non-crystalline Ga-Zn oxide of metal composition Ga:Zn = 1:1, H atom (of a hydroxyl; nearest O at 0.972 and 2.28 Å; its O has Ga at 1.87 Å (which has 4 O), Ga at 2.06 Å (5 O)) at interstitial H (charge +1; as a hydroxyl; nearest metals Ga at 2.4 Å, Ga at 2.4 Å, Ga at 2.9 Å, Ga at 3.1 Å and Ga at 3.7 Å)
functional: LAK on r2SCAN geometries
remark: such values missed their lab check, which had only other elements; a learned potential made the glass
²H C_Q: 0.278 MHz
electric field gradient asymmetry parameter: 0.10

amorphous InGaZnO4, H atom (of a hydroxyl; nearest O at 0.971 and 2.03 Å; its O has In at 2.19 Å (which has 6 O), In at 2.21 Å (5 O), In at 2.30 Å (5 O)) at an O vacancy holding two H (charge +2; as one H on metal and a hydroxyl; the missing O was bonded to 2 Ga and 1 Zn; nearest metals Ga at 2.0 Å, Zn at 2.1 Å, Ga at 2.5 Å, Ga at 3.1 Å and In at 3.4 Å)
functional: DFT-r2SCAN
remark: such values missed their lab check, which had only other elements; a learned potential made the glass
²H C_Q: 0.281 MHz
electric field gradient asymmetry parameter: 0.04

amorphous In-Ga-Zn-O (In:Ga:Zn = 2:1:1), H atom (of a hydroxyl; nearest O at 0.978 and 2.07 Å; its O has Ga at 2.12 Å (which has 6 O), In at 2.18 Å (6 O), In at 2.33 Å (6 O)) at interstitial H (charge +1; as a hydroxyl; nearest metals In at 2.6 Å, In at 2.8 Å, Ga at 2.8 Å, In at 2.9 Å and Ga at 3.1 Å)
functional: DFT-r2SCAN
remark: such values missed their lab check, which had only other elements; a learned potential made the glass
²H C_Q: 0.262 MHz
electric field gradient asymmetry parameter: 0.06

amorphous In-Ga-Zn-O (In:Ga:Zn = 2:1:2), H atom (neighbours Ga at 1.69 Å (which has 4 O), Zn at 1.69 Å (4 O); nearest O at 2.53 and 2.72 Å) at an O vacancy holding two H (charge 0; as two H on metals; the missing O was bonded to 2 In, 1 Ga and 1 Zn; nearest metals Zn at 1.9 Å, In at 2.2 Å, Ga at 2.3 Å, In at 2.6 Å and Zn at 3.1 Å)
functional: HSE06 on r2SCAN geometries
remark: such values missed their lab check, which had only other elements; a learned potential made the glass; includes a lasting rearrangement of the glass
²H C_Q: 0.084 MHz
electric field gradient asymmetry parameter: 0.13

amorphous In-Ga-Zn oxide (In:Ga:Zn = 3:1:1), H atom (of a hydroxyl; nearest O at 0.990 and 1.78 Å; its O has In at 2.14 Å (which has 4 O), In at 2.25 Å (6 O), In at 2.40 Å (6 O)) at interstitial H (charge +1; as a hydroxyl; nearest metals In at 2.6 Å, In at 2.7 Å, In at 2.8 Å, Ga at 2.8 Å and In at 3.0 Å)
functional: HSE06 on r2SCAN geometries
remark: such values missed their lab check, which had only other elements; a learned potential made the glass
²H C_Q: 0.220 MHz
electric field gradient asymmetry parameter: 0.05

amorphous In-Ga oxide (In:Ga = 2:1), H atom (of a hydroxyl; nearest O at 0.995 and 1.63 Å; its O has In at 2.08 Å (which has 6 O), In at 2.18 Å (5 O)) at interstitial H (charge -1; as a hydroxyl; nearest metals In at 2.5 Å, Ga at 2.5 Å, In at 2.6 Å, In at 2.6 Å and In at 2.9 Å)
functional: HSE06 on r2SCAN geometries
remark: such values missed their lab check, which had only other elements; a learned potential made the glass; it may ionize in a larger cell; metals trap two of the electrons, and in HSE06 such forms are almost never as stable as charge +1; includes a lasting rearrangement of the glass
²H C_Q: 0.196 MHz
electric field gradient asymmetry parameter: 0.10

amorphous In-Ga-Zn oxide (In:Ga:Zn = 5:1:3), H atom (of a hydroxyl; nearest O at 1.001 and 1.71 Å; its O has Ga at 1.96 Å (which has 4 O), In at 2.27 Å (6 O), In at 2.30 Å (6 O)) at interstitial H (charge +1; as a hydroxyl; nearest metals Zn at 2.4 Å, In at 2.6 Å, Ga at 2.6 Å, In at 2.8 Å and In at 3.1 Å)
functional: DFT-r2SCAN
remark: such values missed their lab check, which had only other elements; a learned potential made the glass
²H C_Q: 0.190 MHz
electric field gradient asymmetry parameter: 0.08

amorphous In-Ga-Zn-O (In:Ga:Zn = 2:2:1), H atom (neighbours In at 1.89 Å (which has 5 O), In at 2.00 Å (5 O); nearest O at 2.52 and 2.55 Å) at interstitial H (charge -1; as H on metal; nearest metals In at 1.9 Å, In at 2.0 Å, Zn at 2.5 Å, Ga at 2.7 Å and Zn at 3.1 Å)
functional: HSE06 on r2SCAN geometries
remark: such values missed their lab check, which had only other elements; a learned potential made the glass; usually not the lowest form at this charge; includes a lasting rearrangement of the glass
²H C_Q: 0.039 MHz
electric field gradient asymmetry parameter: 0.78

non-crystalline Ga-Zn oxide of metal composition Ga:Zn = 1:2, H atom (neighbours Ga at 1.68 Å (which has 4 O), Zn at 1.71 Å (3 O); nearest O at 2.45 and 2.68 Å) at an O vacancy holding one H (charge +1; as H on metal; the missing O was bonded to 1 Ga and 3 Zn; nearest metals Ga at 1.8 Å, Zn at 1.9 Å, Zn at 2.4 Å, Zn at 3.0 Å and Zn at 3.2 Å)
functional: LAK on r2SCAN geometries
remark: such values missed their lab check, which had only other elements; a learned potential made the glass
²H C_Q: 0.077 MHz
electric field gradient asymmetry parameter: 0.25

amorphous In-Ga-Zn-O (In:Ga:Zn = 4:2:3), H atom (of a hydroxyl; nearest O at 1.035 and 1.50 Å; its O has Ga at 1.96 Å (which has 3 O), Zn at 1.99 Å (4 O), In at 2.30 Å (5 O)) at an O vacancy holding two H (charge +2; as one H on metal and a hydroxyl; the missing O was bonded to 2 In and 2 Ga; nearest metals Ga at 1.8 Å, Ga at 2.2 Å, In at 2.4 Å, In at 2.5 Å and Zn at 3.5 Å)
functional: HSE06 on r2SCAN geometries
remark: such values missed their lab check, which had only other elements; a learned potential made the glass
²H C_Q: 0.124 MHz
electric field gradient asymmetry parameter: 0.03

amorphous In-Ga-Zn-O (In:Ga:Zn = 5:1:6), H atom (neighbours Zn at 1.82 Å (which has 4 O), Zn at 1.83 Å (3 O), In at 2.23 Å (5 O); nearest O at 2.44 and 2.50 Å; H at 2.23 Å) at an O vacancy holding two H (charge 0; as two H on metals; the missing O was bonded to 1 In and 3 Zn; nearest metals Zn at 1.9 Å, Zn at 1.9 Å, In at 2.1 Å, Zn at 2.2 Å and In at 3.6 Å)
functional: LAK on r2SCAN geometries
remark: such values missed their lab check, which had only other elements; a learned potential made the glass
²H C_Q: 0.038 MHz
electric field gradient asymmetry parameter: 0.78

amorphous In-Ga-Zn-O (In:Ga:Zn = 1:3:6), H atom (neighbours Ga at 1.71 Å (which has 4 O), Zn at 1.77 Å (4 O); nearest O at 2.35 and 2.41 Å) at interstitial H (charge -1; as H on metal; nearest metals Ga at 1.7 Å, Zn at 1.8 Å, Ga at 2.2 Å, Ga at 2.6 Å and In at 3.5 Å)
functional: HSE06 on r2SCAN geometries
remark: such values missed their lab check, which had only other elements; a learned potential made the glass; usually not the lowest form at this charge
²H C_Q: 0.056 MHz
electric field gradient asymmetry parameter: 0.23

amorphous In-Ga-Zn-O (In:Ga:Zn = 1:3:2), H atom (of a hydroxyl; nearest O at 0.984 and 1.89 Å; its O has Zn at 2.01 Å (which has 4 O), Ga at 2.03 Å (4 O)) at interstitial H (charge -1; as a hydroxyl; nearest metals Zn at 2.6 Å, Ga at 2.6 Å, Ga at 2.7 Å, In at 3.3 Å and In at 3.3 Å)
functional: HSE06 on r2SCAN geometries
remark: such values missed their lab check, which had only other elements; a learned potential made the glass; metals trap two of the electrons, and in HSE06 such forms are almost never as stable as charge +1
²H C_Q: 0.240 MHz
electric field gradient asymmetry parameter: 0.04

amorphous Ga2O3 (a-Ga2O3), H atom (of a hydroxyl; nearest O at 0.970 and 2.25 Å; its O has Ga at 1.86 Å (which has 5 O), Ga at 1.95 Å (5 O)) at interstitial H (charge +1; as a hydroxyl; nearest metals Ga at 2.3 Å, Ga at 2.3 Å, Ga at 2.8 Å, Ga at 2.8 Å and Ga at 3.2 Å)
functional: HSE06 on r2SCAN geometries
remark: such values missed their lab check, which had only other elements; a learned potential made the glass
²H C_Q: 0.285 MHz
electric field gradient asymmetry parameter: 0.07

amorphous In-Ga-Zn oxide (In:Ga:Zn = 3:1:2), H atom (neighbours Ga at 1.56 Å (which has 3 O), Zn at 2.13 Å (4 O); nearest O at 2.59 and 2.66 Å) at interstitial H (charge -1; as H on metal; nearest metals Ga at 1.6 Å, Zn at 2.1 Å, In at 3.1 Å, Zn at 3.2 Å and In at 3.3 Å)
functional: LAK on r2SCAN geometries
remark: such values missed their lab check, which had only other elements; a learned potential made the glass; usually not the lowest form at this charge; includes a lasting rearrangement of the glass
²H C_Q: 0.075 MHz
electric field gradient asymmetry parameter: 0.15

amorphous In-Ga-Zn-O (In:Ga:Zn = 10:1:1), H atom (neighbours In at 1.99 Å (which has 4 O), In at 2.21 Å (5 O), In at 2.36 Å (5 O); nearest O at 2.69 and 2.73 Å) at an O vacancy holding two H (charge +2; as one H on metal and a hydroxyl; the missing O was bonded to 4 In; nearest metals In at 2.1 Å, In at 2.2 Å, In at 2.3 Å, In at 2.3 Å and In at 3.4 Å)
functional: LAK on r2SCAN geometries
remark: such values missed their lab check, which had only other elements; a learned potential made the glass
²H C_Q: 0.022 MHz
electric field gradient asymmetry parameter: 0.75